Calculated properties

| Crystal | Symmetry | Functional | Total magnetic moment per atom [μ_B/atom] |
|---|---|---|---|
| Fe6PtPdNi2 | P4mm, #99 | BEEF-vdW | 1.86 |